Simulation summary

With MS0, we obtain for Ta2Mo2SSe6I in Cm (long dopant–dopant distance) (remark: doubtful: the average over energy may be far from the value at the Fermi level itself, and can even change the other way) a mean density of states in a window of roughly ±0.4 eV centred on EF of 0.350 states/eV per atom.
With HSE06+D3(BJ), we obtain for neutral V_Se (site 3 of 3) in Hf2TiSe3Te3 in P3m1 (periodic cell with 36 atoms) a mean density of states in a window of roughly ±0.4 eV centred on EF of 0.213 states/eV per atom.